{"compound": "InGaZnO₄ quenched into the amorphous state at 270 K ps⁻¹", "system": "O atom (neighbours Ga at 1.83 Å (which has 4 O), Ga at 1.87 Å (4 O), In at 2.16 Å (5 O); 2.41 Å from the defect) at an O vacancy (charge +2; the missing O was bonded to 3 In and 1 Ga; nearest metals In at 2.2 Å, In at 2.3 Å, Ga at 2.3 Å, In at 2.7 Å and In at 3.4 Å)", "method": "r2SCAN ΔSCF", "remark": "not checked against measurements; a learned potential made the glass; the structure isn't a minimum in HSE06; without the cell's charged background, about 0.2 eV higher per unit of positive charge", "O 1s core-level binding energy shift relative to the O average in the defect-free film [eV]": 1.37}
{"compound": "a-In–Ga–Zn–O with cation ratio In:Ga:Zn = 2:1:1", "system": "O atom (neighbours Ga at 1.87 Å (which has 3 O), Zn at 2.02 Å (4 O), In at 2.22 Å (5 O), In at 2.31 Å (6 O); 2.91 Å from the defect) at interstitial H (charge -1; as H on metal; nearest metals Ga at 1.5 Å, In at 2.3 Å, In at 2.9 Å, In at 3.1 Å and In at 3.3 Å)", "method": "HSE06 ΔSCF on r2SCAN geometries", "remark": "not checked against measurements; a learned potential made the glass; usually not the lowest form at this charge; includes a lasting rearrangement of the glass; without the cell's charged background, about 0.2 eV higher per unit of positive charge", "O 1s core-level binding energy shift relative to the O average in the defect-free film [eV]": 0.54}
{"compound": "monoclinic HfO₂", "space_group": "P2₁/c, no. 14", "system": "substitutional strontium on the hafnium site (Sr(Hf)), charge -2, atom: O with 2 Hf at 1.95 to 2.04 Å and 1 Sr at 2.29 Å, 2.3 Å from the defect", "method": "r2SCAN ΔSCF", "remark": "such values missed their lab check", "O 1s binding energy shift with respect to the corresponding site in the pristine bulk [eV]": -1.06, "O 1s core-level binding energy shift relative to the average over O sites in the perfect crystal [eV]": -1.31, "initial-state term of ΔEB(O 1s) (defective minus perfect crystal, same site) [eV]": -1.09, "core-hole screening component of the oxygen 1s XPS chemical shift vs. the same crystallographic site in the defect-free crystal [eV]": 0.03}
{"compound": "hydroxylated anatase TiO₂ (001) facet with 4.7 singly coordinated OH groups per nm²", "system": "O atom (in C9H21O6Ti; bonded to 2 O) of the adsorbed product of the step O-Ti(OiPr)3* + O3 → O-Ti(OiPr)2(OCMe2-OOOH)* (earlier: Ti(OiPr)4 binds at O-H and loses OiPr as iPrOH), surface coverage 0.78 nm⁻²", "method": "PBEsol ΔSCF on r2SCAN+rVV10 geometries", "remark": "not checked against measurements; the real surface's full reconstruction is left out; the product may have lower forms; less sure, as electrons probably drifted into a level that the hole pulls down", "core-level O 1s binding-energy shift (relative to O bonded to 2 O in gaseous O3) [eV]": -7.42}